monoclinic Ga5AlAs6 (Cm, monoclinic), +1.6% strain applied along the [001] axis by DFT (PBEsol) → a-axis lattice constant 20.91 angstrom, b-axis lattice constant 4.009 angstrom, c lattice constant 7.074 angstrom, density ρ 4.920 g cm⁻³, mean NN distance 2.464 angstrom, shortest As–neighbor distance in the first coordination shell 2.461 angstrom
rhombohedral GeSi3C (R3m, rhombohedral) by DFT (PBE) → a-axis lattice constant 3.607 angstrom, c lattice constant 45.18 angstrom, density ρ 3.305 g cm⁻³, mean NN distance 2.133 angstrom, shortest Si–neighbor distance in the first coordination shell 1.911 angstrom, longest Si–neighbour distance in the first coordination sphere 2.429 angstrom